Calculated properties

Task: estimate the DFT-r2SCAN result for a complex of a lithium-for-gallium substitution and a calcium-for-gallium substitution in wurtzite GaN.
Answer: minimum energy found with respect to the nearest pair for charge -3 and defect–defect distance 4.5 Å -0.37 eV

Task: estimate the DFT-r2SCAN result for a complex of a tin-for-hafnium substitution and a lutetium-for-hafnium substitution in monoclinic HfO$_{2}$.
Answer: minimum energy found with respect to the nearest pair for charge -1 and defect–defect distance 4.54 Å 0.05 eV

Q: What does DFT-r2SCAN give for Ge on Zr's site next to Mg on Zr's site in monoclinic ZrO2 (P21/c)?
A: The minimum energy found with respect to the nearest pair for charge -2 and defect–defect distance 4.56 Å is 0.19 eV.